Calculated properties

r²SCAN run on low-density a-InGaZnO4 (ρ = 4.75 g/cm³), O atom (bonded to 2 In and 1 Ga at 1.84 to 2.16 Å), defect-free, quenched sample 3 (remark: such values missed their lab check; a learned potential made the glass) finished: ¹⁷O QCC (C_Q) = 5.92 MHz, asymmetry ηQ of the quadrupole coupling tensor = 0.18